formula; system; theory; remark; result
amorphous In-Ga-O with In:Ga = 1:1; Ga atom (bonded to 4 O at 1.82 to 1.92 Å), defect-free, melt-quenched sample 4; DFT (r2SCAN); "such values missed their lab check; a learned potential made the glass"; "⁷¹Ga quadrupole coupling constant (C_Q) -11.2 MHz; electric-field-gradient (EFG) asymmetry η 0.87"
bulk monoclinic (P21/c) HfO2; clamped to the polar phase's lattice in its (001) plane, twofold axis a along the polar phase's long axis; PBEsol on r²SCAN+rVV10 geometries; not checked against measurements; energy relative to the polar phase at that lattice -53 meV per formula unit
H-covered Si(001)-2×1, strained by −3.0% in its plane; neutral P atom on Si's site, 2.22 nm² cell; RPBE//r²SCAN+rVV10; r2SCAN+rVV10 missed its lab check; "segregation energy from the ninth to the top atomic layer, negative if favourable 0.28 eV; second-layer (first subsurface layer) segregation energy, referenced to the ninth layer, negative if favourable 0.00 eV; energy change on moving the atom from the ninth to the third layer, between dimer rows 0.25 eV; segregation energy from the ninth to the third atomic layer (under a dimer row), negative if favourable -0.09 eV; energy of the atom in the fourth layer between the dimer rows relative to the ninth layer 0.15 eV; energy of the atom in the fourth layer under a dimer row relative to the ninth layer -0.07 eV"
gaseous BH2(OEt); name: ethoxyborane; binary-encounter-Bethe (BEB) theory on Hartree-Fock orbitals with an ωB97M-V threshold; not checked against measurements; "maximum total ionisation cross section by electron impact 9.02 Å²; electron energy at the peak of the ionisation cross section 80 eV"
amorphous Al2O3 with 7.2 F per nm²; reaction Al* + 3 F* + 3 C2H6(g) → Al vacancy + Al(C2H5)3(g) + 3 HF(g) at a top Al atom (originally bonded to 2 O and 2 F), 1.11 nm² cell; r²SCAN+rVV10; "this method missed its lab check on which materials etch; one patch of a glass that a learned potential made; the surface is metastable, as it has a lower form"; overall reaction energy per atom removed 9.59 eV
amorphous In-Ga-Zn oxide (In:Ga:Zn = 1:2:1); "Zn atom (neighbours O at 1.92, 1.95 and 1.99 Å; H at 1.73 Å; nearest metal Zn at 2.98 Å; 1.73 Å from the defect) at an O vacancy holding one H (charge -1; as H on metal; the missing O was bonded to 1 In, 2 Ga and 1 Zn; nearest metals Zn at 1.8 Å, In at 2.2 Å, Ga at 2.4 Å, Ga at 3.1 Å and Zn at 3.4 Å)"; LAK ΔSCF on r²SCAN geometries; "not checked against measurements; a learned potential made the glass; it may ionize in a larger cell; metals trap two of the electrons, and in HSE06 such forms are almost never as stable as charge +1; without the cell's charged background, about 0.2 eV higher per unit of positive charge"; ΔBE(Zn 2p) relative to the Zn mean in the defect-free film 0.00 eV
bare W(110) slab; "surface W atom (bonded to 10 W, and to C of the adsorbate; level with the adsorbate-free surface's top heavy atom; one of 2 alike) beside the adsorbed product of the step RuCp2 → Ru(C5H5)* + C5H5*, areal coverage of 0.88 per square nanometer"; RPBE ΔSCF on r²SCAN+rVV10 geometries; "its lab check passed, but had no case like this; the product may have lower forms"; "W 4f7/2 core-level binding energy (CLBE, Fermi-level reference, aligned to one measured peak) 31.11 eV; W 4f7/2 BE shift from the substrate signal -0.28 eV"
the reaction Si3H8* → SiH3SiH2* + SiH3* on Si-terminated C54-TiSi2(111) precovered with 8.8 Si per nm²; 1.36 nm² cell; optB88-vdW//rev-vdW-DF2; not checked against measurements; reaction energy with each species adsorbed separately -0.80 eV